Crystal, Symmetry, Case, Theory, Remark, Substitutional energy [eV]
ScRh2Ni, P4/mmm, "Ir substituting for Rh, 1 in 16", DFT-LDA, doubtful: it includes the strain energy of another functional's geometry, -0.05
Y3TaO7, "Cmcm, orthorhombic", "Sr substitutional on Y (Sr_{Y}) (8-fold site), on 1 of 12 sublattice sites", r2SCAN+D3(BJ)-ATM, doubtful: it includes the strain energy of another functional's geometry, 4.05
ZrZn3, "P63/mmc, hexagonal", "Sc substitutional on Zr (Sc_{Zr}), on 1 of 6 sublattice sites", r²SCAN, -, -0.09
SrPd2GeP, I4mm, "Cd substituting for Pd, 1 in 10", HSE, -, 1.21